amorphous InGaZnO4 (cooled at 270 K/ps), In atom (bonded to 5 O; 3.90 Å from the defect) at interstitial H (charge +1; as a hydroxyl; nearest metals Zn at 2.5 Å, In at 2.8 Å, In at 2.8 Å, Ga at 3.0 Å and In at 3.1 Å) by r²SCAN (remark: such values missed their lab check, which had only other elements; a learned potential made the glass) => quadrupole coupling C_Q of ¹¹⁵In -217 MHz, field-gradient asymmetry η 0.31
a-In–Ga–Zn–O with cation ratio In:Ga:Zn = 10:1:1, In atom (bonded to 5 O; to 6 O without the defect; 2.53 Å from the defect) at interstitial H (charge -1; as a hydroxyl; nearest metals In at 2.5 Å, In at 2.8 Å, In at 2.8 Å, Ga at 2.8 Å and Zn at 2.9 Å) by LAK on r²SCAN geometries (remark: such values missed their lab check, which had only other elements; a learned potential made the glass; it may ionize in a larger cell; metals trap two of the electrons, and in HSE06 such forms are almost never as stable as charge +1; includes a lasting rearrangement of the glass; the sign means little, as η is near 1) => quadrupole coupling C_Q of ¹¹⁵In -273 MHz